Simulation summary

crystal & symmetry & method & remark & bulk-to-shear modulus ratio & longitudinal sound velocity [km/s] & transverse elastic wave velocity v_t [km/s] & Debye-averaged speed of sound [km/s] & Debye temperature [K] & κ_L,min [W m-1 K-1] \\
\hline
Pd6Au2BP & R-3 & DFT (r2SCAN) & metallic, and in good metals electrons carry most of the heat & 4.24 & 4.30 & 1.82 & 2.06 & 248 & 0.72 \\